1. FeCoPd in Imm2, #44, neutral Pd antisite on the Co site, relative to the pure elements, supercell of 27 atoms: PET-OMat-S (machine-learned potential) formation energy -0.2 eV
2. WSiC2 in P3m1, neutral Si-on-W antisite (site 1 of 2), 32-atom cell, from the pure elements: vdW-DF-C09 (remark: doubtful: it includes the strain energy of another functional's geometry) formation energy -0.3 eV
3. RuPt in P-6m2, neutral Pt vacancy, 36-atom cell, Pt-rich: DFT (r2SCAN) (remark: doubtful) formation energy 1.1 eV
4. Ti2GeSi3 in C2, neutral Si vacancy (next to 2 Ge, 3 Si and 5 Ti), 36-atom cell, from the pure elements: DFT (r2SCAN) (remark: doubtful: it includes the strain energy of another functional's geometry) formation energy 2.0 eV
5. CdZn7S8 in P3m1, neutral S vacancy (site 8 of 8), 48-atom cell, from the pure elements: PET-OMAD-S (machine-learned potential) formation energy 3.2 eV
6. Ba<sub>2</sub>TiSnO<sub>6</sub> in Fm-3m, #225, neutral Sn vacancy, relative to the pure elements, supercell of 40 atoms: r²SCAN+D3(BJ)-ATM formation energy 11.2 eV
7. RhAl<sub>5</sub> in Amm2, #38, neutral Rh antisite on the Al site (site 3 of 5), 36-site supercell, μ_Rh at the Rh-rich limit: DFT (PBEsol) formation energy -2.5 eV
8. CdGa<sub>2</sub>GeN<sub>4</sub> in I-4, #82, neutral Ga vacancy (site 1 of 2), relative to the pure elements, supercell of 32 atoms: DFT (PBEsol) formation energy 7.0 eV